DFT results

1. rhombohedral Al7As3Bi4 (space group R3m): BEEF-vdW (remark: doubtful: it includes the strain energy of another functional's geometry) energy of formation -0.1 eV/atom
2. PtPd3Ni2Si3 (space group Amm2), +1.5% biaxial strain in the (001) plane: WC density of states within about 0.2 eV of the Fermi level 0.253 states/eV per atom
3. trigonal V2NiCoSb4 (space group P-3m1), +1.5% equibiaxial strain in (0001): r2SCAN (remark: doubtful: the average over energy may be far from the value at the Fermi level itself, and can even change the other way) density of states within about 0.2 eV of the Fermi level 0.772 states/eV per atom
4. A-type yttrium oxide, [1-100] axis strained uniaxially by -2.4%: PET-OMat-S (machine-learned potential) energy relative to the unstrained cell 1.777 meV/atom, uniaxial stress, positive in tension -1.894 GPa
5. hexagonal CdK2 (space group P6/mmm): r2SCAN+SOC density of states within about 0.2 eV of the Fermi level 0.804 states/eV per atom, mean Fermi velocity 5.375 10⁵ m/s
6. Zr4PbCdC2 (space group P-6m2): r2SCAN density of states within about 0.2 eV of the Fermi level 0.419 states/eV per atom
7. Cs3TaSe4 (space group I-42m): PBEsol (remark: without LO-TO splitting) top optical phonon 272 cm-1
8. cubic Cd3V (space group Pm-3m), [110] axis strained uniaxially by -1.5%: PBEsol (remark: not the ground state; doubtful: the cells may be in different spin or electronic states, so their differences needn't come from the stated change) net moment 0.0 μB/atom
9. orthorhombic strontium orthostannate (space group Cmce): r2SCAN volume 15 Å³/atom
10. tetragonal Ni4FePd4 (space group I4/mmm): SevenNet-0 (machine-learned potential) bulk modulus 166 GPa
11. trigonal GaInY2C2O2 (space group P3m1): PBEsol energy of formation -1.3 eV/atom
12. C10H6Se2 (space group P-1): r2SCAN+D3(BJ) mean electron mass 1.40 m_e
13. rhombohedral Ir2V3Ti3 (space group R32): MACE-MPA-0 (machine-learned potential) volume 14 Å³/atom
14. orthorhombic ZrLi2Rb2Te4 (space group C222): r2SCAN elastic Debye temperature 140.1 K
15. orthorhombic Ti2PbBaO6 (space group Amm2), external pressure of 5 GPa: AM05 computed smallest direct gap 2.206 eV
16. cubic AlVRh2 (space group Fm-3m): PBEsol+DMFT computed band gap 0.0 eV